At the r2SCAN+rVV10 level, monoclinic C7H4Br2S (P2_1/m) (remark: doubtful) shows a mh* (harmonic average over directions) of 3.568 m_e.